Simulation summary

PBE0-D3(BJ) gives the gas-phase reaction TaF4Br → TaF3Br + F a length of the Ta-F bond to the dissociating ligand before dissociation of 1.871 Å, a total Wiberg-Mayer bond order to the leaving ligand of 0.81, a relaxed force constant (1/compliance constant) of the scissile bond of 447 N/m, an atoms-in-molecules (AIM) charge on the leaving ligand in the reactant of -0.67 e and an electronic dissociation energy to frozen fragments of 636 kJ/mol.